Cu21 Mn3 O32 P5 Si3 [P1] was studied in r²SCAN, where its shear modulus G equals 22 GPa and its Young's modulus equals 60 GPa.
B32 Cl1 Li8 Ti12 [R-3m] was studied in r²SCAN, where its shear modulus G equals 74 GPa and its Young's modulus equals 179 GPa.
La3 Li1 Sn1 Te3 [P2$_{1}$/m] was studied in r2SCAN+rVV10, where its shear modulus G equals 20 GPa and its Young's modulus equals 51 GPa.
Al1 Ge1 Pt2 [Pmc2$_{1}$] was studied in r²SCAN, where its shear modulus G equals 63 GPa and its Young's modulus equals 169 GPa.